First-principles data

Q: What does binary-encounter-Bethe (BEB) theory on G0W0 levels//ωB97X-D3(BJ) give for gaseous MgH(NEtMe) (name: (ethylmethylamido)hydridomagnesium) (remark: this method missed its lab check)?
A: The maximum total electron ionization cross section σ_max is 15.2 Å².